Within DFT (r2SCAN), Bi$_{2}$Ta$_{4}$Ti$_{2}$HfNa (001) (P4/mmm) is found to have a surface energy of 0.38 J/m². Within DFT (r2SCAN), wurtz-stannite ZnCu$_{2}$SiS$_{4}$ (010) is found to have a surface energy of 0.29 J/m². Ni$_{2}$MnBa$_{2}$ (0001) (P$\bar{3}$m1) was studied in r2SCAN+rVV10, where its surface energy equals 0.31 J/m². CaNa$_{2}$SiO$_{4}$ (110) (P2$_{1}$3) was studied in DFT (r2SCAN) (remark: perhaps lowered by a distortion), where its surface energy equals 0.67 J/m².